Calculated properties

Ca₂SnTeO₇ (space group Imma, No. 74)
functional: G₀W₀@r2SCAN (with r2SCAN's spin-orbit coupling added)
calculated lowest direct G₀W₀ quasiparticle gap including SOC: 4.92 eV
calculated minimum direct gap minus fundamental gap from G0W0 with spin-orbit coupling: 0.09 eV

AgCdGa₆Te₁₀ (space group C2, No. 5)
functional: r2SCAN+rVV10
net spin moment: 0.00 Bohr magnetons per atom

Lu₂MoO₆ (space group P2/c, No. 13)
functional: r²SCAN
formation energy per atom: -3.16 eV per atom

Bi₄Ru₃IrO₁₄ (space group R-3m, No. 166), double counting: following, bands: r2scan, kelvin: 600
functional: r2SCAN+DMFT at 600 K
relative change in resistivity for a tenfold reduction in the assumed scattering rate: 59 %